Calculated properties

At the r2SCAN with spin-orbit coupling, by independent particles and with the shift to HSE06's gap, at long wavelengths level, 2H-MoTe2 (P63/mmc) (gap: HSE06, wavelength: 589, thickness: 500) shows a long-wave refractive index by independent particles with spin-orbit coupling of 3.94 and a long-wave birefringence by independent particles with spin-orbit coupling of 0.726.